| crystal | symmetry | system | method | remark | result |
|---|---|---|---|---|---|
| β-silicon nitride | P6_3/m, hexagonal | boron incorporated on the silicon sublattice adjacent to carbon incorporated on the nitrogen sublattice, in its lowest form at each charge | DFT-HSE06 | not checked against measurements | charge-state transition level (1-/0) referenced to the VBM 1.70 eV; pressure coefficient of the (0/-1) charge transition level with respect to the valence band edge 17 meV/GPa; pressure derivative of the (0/-1) level depth below the conduction-band minimum -4 meV/GPa |
| isolated Cu adatom on 2 ML of pseudomorphic Ag on Mo(110) | - | - | transition-state theory on RPBE with r²SCAN+rVV10's prefactor | not checked against measurements; the added element's arrangement is assumed; the prefactor is assumed, and may be tenfold off | adatom-surface atom exchange rate per path at 25 °C 770000 s⁻¹; adatom-surface atom exchange rate per path at 100 °C 1.6e+07 s⁻¹; adatom-surface atom exchange rate per path at 250 °C 5.3e+08 s⁻¹; adatom-surface atom exchange rate per path at 400 °C 3.7e+09 s⁻¹ |
| α-cristobalite SiO2(101) with 4.9 single silanols per nm² | - | reaction O-SiMe3* + H → O-SiMe2* + CH4 (ligand's removal by a hydrogen atom; following O-H* + SiMe3(NMe2) → O-SiMe3* + HNMe2; the grafted Si is bonded to one O of the surface), 1.63 nm² cell | HSE06-D3(BJ)//r²SCAN+rVV10 | not checked against measurements | pre-reaction adsorption energy, negative when bound -0.01 eV; reaction energy from separated reactants to separated products -0.58 eV; reaction energy excluding product desorption (separated reactants to adsorbed products) -0.76 eV; desorption energy of the volatile product 0.18 eV |
| bare NiAl(110) | - | C atom (bonded to 3 H and N; one of 3 alike) of intact adsorbed NMe3, coverage 1.08 per nm² | r²SCAN on r²SCAN+rVV10 geometries | the hole is probably overscreened in this small cell | Bader charge of C with the core hole (hole charge included) -0.83 e; change in adsorbate Bader electron population from the ground state to the core-hole state (overestimates electron transfer) 0.32 |
| methyl-terminated OSG (SiCOH) with Me/Si = 1.0 (Si22C22O33H66 cell) | - | reaction Si-CH3 + HF → Si-F + CH4 of one molecule with one Si-CH3 bond, at one 1.84 Å bond picked as typical, with the attacked Si bonded to 3 O and 1 C, and the leaving C to 3 H and 1 Si at angles of 110°, 111° and 113° to the bond, at the transition state | r²SCAN+rVV10 | the glass is a bond-switching model | q_Bader(attacked Si) 3.20 e; Bader charge of the leaving carbon -0.70 e; Bader charge on the F atom of the molecule -0.80 e; Bader charge of the transferred hydrogen 0.46 e |
| Ru2Al3 | I4/mmm, tetragonal | Os2Al3-type structure, in tension along [001], other stresses relaxed | DFT-PBEsol | not checked against measurements | critical engineering strain εc at peak tensile stress 17.5 % |
| single gas-phase pair of neutral S and W atoms | - | lowest electronic state found, head-on collision, by centre-of-mass energy | scalar-relativistic CCSD(T) | not checked against measurements; lacks spin-orbit coupling, which matters here; less sure, as one determinant describes the pair poorly | minimum approach distance at an energy of 1 eV 1.639 Å |
| CH2OH* dissociation into CH2* and OH* on Ir(111) | - | - | RPBE//rev-vdW-DF2 | not checked against measurements | surface reaction energy ΔE, each adsorbate in its own cell 0.18 eV |